Computed values

complex formed by MoCl₅ and Si(O)(OSiH₃)₂ before they react in the gas phase to yield Mo(OSiCl(OSiH₃)₂)Cl₄, doublet; second reactant: a molecular model of a silanone, which is an Si=O; surface modeled: silica | ωB97X-D3(BJ) | Mo-Cl distance (bond that the reaction breaks) 2.43 Å | Mo-Cl Mayer bond order (bond that the reaction breaks) 0.73 | Mo-O distance (bond that the reaction forms) 3.95 Å | Mo-O Mayer bond order (bond that the reaction forms) 0.06 | Si-Cl distance (bond that the reaction forms) 2.33 Å | Si-Cl Mayer bond order (bond that the reaction forms) 0.51